Simulation summary

| compound | space group | system | theory | remark | result |
|---|---|---|---|---|---|
| tetragonal Hf4AlP (1 0 0) surface | I422, #97 | 9.8 Å thin film | DFT (PBEsol) | - | electron work function 3.30 eV |
| monoclinic CaAuBiSe3 (0 0 1) surface | P21/m, #11 | 9.5 Å thin film | HSEsol | - | electron affinity 4.50 eV |
| trigonal LaSnSbO6 | P312, #149 | - | DFT (PBEsol) | - | atomic volume 14.2 A^3/atom |
| CaLaYAg | P4mm | - | GAM | - | computed E_gap 0.00 eV |
| Ga8N7P | Cm | neutral Ga vacancy (site 2 of 6), 32-atom cell | DFT (PBEsol) | doubtful | M_tot per cell 0.125 Bohr magnetons; maximum local spin moment 0.022 Bohr magnetons |
| monoclinic TiTaO4 (0 1 0) surface | P2/c, #13 | 5.6 Å thin film | DFT (PBEsol) | - | density of states within about 0.2 eV of the Fermi energy 0.539 states/eV per atom; electron spin polarization in an energy window around E_F 85.53 %; maximum local spin moment 0.564 Bohr magnetons |
| YScAuAg | P4mm | (110) surface, 7.3 Å film | TM | - | density of states within about 0.2 eV of the Fermi energy 0.994 states/eV per atom |
| orthorhombic SrWO4 | Cmc21, #36 | - | DFT (r2SCAN) | - | computed E_g^dir 3.053 eV |
| hexagonal Nb4B2SnAs (11-20) surface | P-6m2, #187 | 6.6 Å thin film | r2SCAN+SOC | doubtful: it includes the strain energy of another functional's geometry | surface energy per unit area 2.55 J m-2 |
| monoclinic ordered Mg0.5Hg0.25Zn0.25Te | Pm, #6 | I_Te (next to 1 Hg, 1 Mg and 2 Zn), 1-in-16 replacement | LAK | doubtful: it includes the strain energy of another functional's geometry | ΔE_sub 0.50 eV |
| monoclinic ordered InAl0.5Ga2.5BP5 | Cm, #8 | - | PET-OMat-S (machine-learned potential) | - | E_form -0.20 eV/atom |
| IrCo4Ni2 | R3m | (11-20) surface, 5.1 Å film | DFT (r2SCAN) | - | surface energy per unit area 2.45 J m-2 |
| monoclinic AgAuB2O4 | C2, #5 | - | DD-r2SCANH | - | computed E_gap 4.64 eV |
| W2B | I4/mcm | Ga substituting for B, 1 in 8 | DFT-LDA | - | ΔE_sub 2.28 eV |
| orthorhombic CaMnOS (1 0 0) surface | Cmc21, #36 | 7.5 Å thin film | HISS | not the ground state; doubtful: the cells may differ in a second way, such as a distortion that only some of them made, so their differences needn't come from the stated change | electron affinity 1.83 eV |
| cubic USn3 (1 1 1) surface | Pm-3m, #221 | 10.5 Å thin film | DFT (PBEsol) | not the ground state; doubtful | avg. NN distance r_NN 3.108 Å; film thickness (nucleus to nucleus) 8.209 Å; smallest interatomic separation 3.059 Å |
| orthorhombic PbTi2SnO6 | Amm2, #38 | - | DFT (PBEsol) | - | E_form -2.41 eV/atom |
| stannite Cu2CdSiTe4 | I-42m, #121 | Zn_Cd, 1-in-4 replacement | evGW0@r2SCAN | - | computed widest gap in the density of states around E_F 0.821 eV; computed energy of the lowest unoccupied state relative to the highest occupied state 0.821 eV |
| monoclinic CrPO5 | Cc, #9 | neutral v_O (site 2 of 5), 28 atoms per supercell | GW (G0W0@r2SCAN) | doubtful | computed widest gap in the density of states around E_F 1.671 eV |
| orthorhombic ordered In0.5Ga1.5NAs | Cmm2, #35 | Sn_In, 1-in-4 replacement | DFT (r2SCAN) | - | a-axis length 7.331 Å; length of lattice vector b 7.440 Å; unit-cell edge length c 5.175 Å; average distance from the dopant site to its 4 nearest neighbors 2.352 Å; ΔV/V (per-atom volumes) 0.431 % |
| tetragonal Ti5GeSb2 | I4/mcm, #140 | - | hybrid DFT (HSE06) | - | computed E_gap 0.00 eV |
| rhombohedral ordered Ta0.2Nb0.8C | R-3m, #166 | neutral v_C (site 1 of 3), 40-atom supercell, elemental reference states | DFT (r2SCAN) | - | formation energy 0.50 eV |
| rhombohedral Y4Ir2Pd (10-11) surface | R-3m, #166 | 8.2 Å thin film | DFT (r2SCAN) | - | density of states within about 0.2 eV of the Fermi energy 0.788 states/eV per atom |
| rhombohedral Ba2LaTaO6 | R-3, #148 | - | AM05 | - | computed widest gap in the density of states around E_F 3.606 eV; computed energy of the lowest unoccupied state relative to the highest occupied state 3.606 eV |